DFT results

[rVV10] La4Bi3Te (space group P2/c) (remark: doubtful: it includes the strain energy of another functional's geometry): energy of formation = -1.18 eV/atom
[DFT (r2SCAN)] orthorhombic FeNi7B4 (space group Cmm2) (remark: doubtful: it includes the strain energy of another functional's geometry): energy of formation = -0.24 eV/atom
[DFT (LDA)] GeSiCSn (space group Pmm2) (remark: doubtful: it includes the strain energy of another functional's geometry): energy of formation = 0.49 eV/atom
[MACE-MPA-0 (machine-learned potential)] orthorhombic TaWNiAl5 (space group Pmm2): energy of formation = -0.25 eV/atom
[DFT (r2SCAN)] Zr2Nb3Cr (space group R-3m): energy of formation = 0.11 eV/atom
[DFT (PBEsol)] V2CuGa (space group Ama2): energy of formation = -0.01 eV/atom
[DFT (r2SCAN)] orthorhombic Cu2MgI4 (space group Cmmm): energy of formation = -0.63 eV/atom
[hybrid DFT (HSE06)] NaMoGa2F6 (space group Fm-3m): energy of formation = -2.19 eV/atom
[RPA@r²SCAN] rhombohedral LiAlS2 (lithium aluminum disulfide) (space group R-3m): energy of formation = -1.37 eV/atom
[DFT (r2SCAN)] Pb2IrBiO6 (space group R-3): energy of formation = -1.06 eV/atom
[rSCAN] trigonal ScAgSe2 (space group P3m1) (remark: doubtful: it includes the strain energy of another functional's geometry): energy of formation = -1.26 eV/atom
[DFT (PBEsol)] triclinic AlSb2Se (space group P-1): energy of formation = -0.25 eV/atom
[DFT (LDA)] Ga2AlPSe3 (space group Cm) (remark: doubtful: it includes the strain energy of another functional's geometry): energy of formation = -0.58 eV/atom
[DFT (LDA)] baddeleyite-type titania (remark: doubtful: it includes the strain energy of another functional's geometry): energy of formation = -3.43 eV/atom; vs lab value: TiO2 (rutile, P42/mnm): formation enthalpy = -218 kcal/mol, or -3.151 eV/atom (298 K)
[DFT (PBEsol)] orthorhombic Ag2BiAsSe4 (space group Imma): energy of formation = -0.15 eV/atom
[hybrid DFT (HSE06)] tetragonal YHfPt6 (space group P4/mmm): energy of formation = -1.23 eV/atom
[PET-OMat-S (machine-learned potential)] tetragonal MgCuP (space group P4/nmm): energy of formation = -0.43 eV/atom
[WC] Li3MoO3Cl3 (space group R3) (remark: doubtful: it includes the strain energy of another functional's geometry): energy of formation = -1.84 eV/atom
[SCAN] cubic MnRu2Zn (space group Fm-3m) (remark: not the ground state; doubtful): energy of formation = -0.05 eV/atom
[hybrid DFT (HSE06)] monoclinic HfTi2Zn2Al2 (space group Cm), Cm ordered phase, 70% dissimilar pairs (remark: doubtful: it includes the strain energy of another functional's geometry): energy of formation = -0.31 eV/atom
[hybrid DFT (HSE06)] monoclinic Pd5AuC2 (space group C2): energy of formation = 0.20 eV/atom
[DFT (r2SCAN)] rhombohedral Ba2SnAl (space group R3m): energy of formation = -0.45 eV/atom
[optPBE-vdW] orthorhombic BaNiBi2 (space group Cmcm) (remark: doubtful: it includes the strain energy of another functional's geometry): energy of formation = -0.49 eV/atom
[DFT (LDA)] trigonal Ni3CuAl6 (space group P3m1) (remark: doubtful: it includes the strain energy of another functional's geometry): energy of formation = -0.56 eV/atom
[PET-OMat-S (machine-learned potential)] orthorhombic La2Pt (space group Pnma): energy of formation = -0.82 eV/atom
[DFT (LDA)] rhombohedral Ni5Cu3 (space group R-3m) (remark: doubtful: it includes the strain energy of another functional's geometry): energy of formation = 0.03 eV/atom
[DFT (PBEsol)] ScTaNb (space group P3m1): energy of formation = 0.15 eV/atom
[PET-OMat-S (machine-learned potential)] ZrV2N (space group P4/nmm): energy of formation = -0.89 eV/atom
[rSCAN] orthorhombic Ga4PAs3 (space group Amm2): energy of formation = -0.47 eV/atom
[PET-OMat-S+D3(BJ) (machine-learned potential)] Hf3SnS7Se (space group P3m1): energy of formation = -1.37 eV/atom
[PET-OMat-S (machine-learned potential)] monoclinic CeAs5 (space group P21/m): energy of formation = -0.42 eV/atom
[DFT (PBEsol)] K3O4F (space group I4/mmm): energy of formation = -1.30 eV/atom